Formula & Symmetry & Method & Shortest Y–Ru bond length [angstrom] & Shortest Y–Ag bond length [angstrom] \\
\hline
AgRu$_3$Y$_4$ & No. 123 & r²SCAN & 2.88 & 3.17 \\